{"compound": "GaB4P5", "space_group": "R3m", "system": "Al_Ga, 1 out of 4", "method": "PET-MAD-S 1.6 (machine-learned potential)", "substitutional energy [eV]": -0.28}
{"compound": "Hg2Zn3SeTe4", "space_group": "Cm", "system": "Sb_Te (site 3 of 4), 1 out of 12", "method": "DFT (r2SCAN)", "lattice constant a [Å]": 7.586, "lattice parameter b [Å]": 4.383, "c-axis length [Å]": 18.16, "average distance from the dopant site to its 4 nearest neighbors [Å]": 2.615, "change in average atomic volume [%]": -0.519}
{"compound": "TaTi2Fe3As3", "space_group": "Amm2", "method": "MGGAC", "calculated bandgap [eV]": 0.00}
{"compound": "hexagonal boron nitride", "method": "hybrid DFT (HSE06)", "calculated widest gap in the density of states around E_F [eV]": 5.520, "calculated E_gap (HOMO-LUMO) [eV]": 5.520, "lab value": "band gap = 6.0 eV (hexagonal, direct)"}
{"compound": "(010)-oriented BiMnSe3 surface", "space_group": "P2_1/m", "system": "thickness t = 12.7 Å", "method": "DFT (r2SCAN)", "electron work function [eV]": 4.97}
{"compound": "Ti3Ru2Fe", "space_group": "P4/mmm", "system": "Mn_Ru, x_Mn = 12.5%", "method": "DFT (r2SCAN)", "remark": "doubtful: the average over energy may be far from the value at the Fermi level itself, and can even change the other way", "density of states N(E) averaged over approximately E_F ± 0.4 eV [states/eV per atom]": 0.280}
{"compound": "NiGe", "space_group": "P6/mmm", "system": "(10-10) surface, 14.3 Å film", "method": "DFT (LDA)", "electron work function [eV]": 4.91}
{"compound": "hafnium lead carbide MAX phase", "system": "N_C, 1 out of 8", "method": "optB88-vdW", "density of states N(E) averaged over approximately E_F ± 0.4 eV [states/eV per atom]": 0.387}